Computed values

According to finite-field PBEsol, those unreacted O-H bonds that were held in place (5 per cell) around the step O-H* + InMe3 → O-InMe2* + CH4 on SiO2(101) (α-cristobalite, 4.9 single silanols/nm²) (in-plane cell area of 1.6 nm²) (remark: not checked against measurements; each bond is taken as a local mode) has a combined infrared band strength of their stretches prior to the step, for polarisation normal to the surface of 35 km/mol.